Calculated properties

Task: estimate the transition-state theory on r2SCAN+rVV10 result for the reaction CoCp(CO)2 → Co(C5H5)(CO)* + CO (CoCp(CO)2 = dicarbonyl(cyclopentadienyl)cobalt) on TiN(111) with a full monolayer of O at the next-layer N lattice sites and 1/3 ML H bonded to O (supercell area 0.93 nm², p_gas = 10 Pa) (remark: this method missed its lab check on sticking probabilities; a lower path may exist; a structure isn't fully relaxed; with estimated vibrations).
Answer: log10 of the prefactor of the reaction from the adsorbed state in s⁻¹ (250 °C) 13.0 and log10 of the rate constant of the reaction from the adsorbed state in s⁻¹ (250 °C) -5.3

Task: estimate the r2SCAN+rVV10 result for the reaction MoO2Cl2 → MoO2Cl* + Cl* at a full inhibitor layer of butanethiol (bound by BuSH + OH* → C4H9S* + H2O; 3.8 per nm²) on hydroxylated m-HfO2(-111) (2.3 terminal OH/nm², 2.3 bridging OH/nm²) (1.31 nm² of surface per supercell) (remark: not checked against measurements; in the adsorbed product the ligand only bridges to the surface).
Answer: reaction energy (from the separated reactants to the adsorbed products) -1.40 eV

Q: What does transition-state theory on r2SCAN+rVV10 give for the reaction C8H10N* + H2O → PhNMe2 + OH* at a full inhibitor layer of N,N-dimethylaniline (bound by PhNMe2 → C8H10N* + ½ H2; 2.0 per nm²) on bare (110) face of tungsten (supercell area 1.48 nm², p_gas = 10 Pa) (remark: this method missed its lab check on layers' densities and losses)?
A: The Arrhenius activation energy of desorption of the gaseous product (250 °C) is 2.02 eV, the log10 of the prefactor of desorption of the gaseous product in s⁻¹ (250 °C) is 20.9 and the log10 of the rate constant of desorption of the gaseous product in s⁻¹ (250 °C) is 1.4.

Task: estimate the optB88-vdW//r2SCAN+rVV10 result for the reaction Si-H* + Ru(PhEt)(Et-chd) → Si-Ru(PhEt)(Et-chd·H)* (Ru(PhEt)(Et-chd) = (1-ethyl-1,4-cyclohexadiene)(ethylbenzene)ruthenium) on α-cristobalite SiO2(101) (Si-H coverage 4.9 nm⁻²) (1.63 nm² of surface per supercell) (remark: not checked against measurements).
Answer: reaction energy (from the separated reactants to the adsorbed products, with the surface annealed) -0.63 eV

Q: What does r2SCAN+rVV10 give for the reaction RuO4 → RuO3* + O* at a full inhibitor layer of (dimethylamino)dimethyl(octyl)silane (bound by SiMe2(nOct)(NMe2) → SiC12H28N* + ½ H2; 1.9 per nm²) on bare (0001) face of ruthenium (1.57 nm² of surface per supercell) (remark: not checked against measurements)?
A: The reaction energy (from the separated reactants to the adsorbed products) is -5.48 eV.

Q: What does r2SCAN+rVV10 give for the reaction [C7H5O2]* + HfCl4 → Cl* + [C7H5O2]HfCl3* at a full inhibitor layer of benzoic acid (bound by PhCOOH → C7H5O2* + ½ H2; 5.4 per nm²) on bare (111) face of copper (1.48 nm² of surface per supercell) (remark: not checked against measurements; a chelated product may be lower; includes a rearrangement of the surface)?
A: The reaction energy (from the separated reactants to the adsorbed products) is -0.71 eV.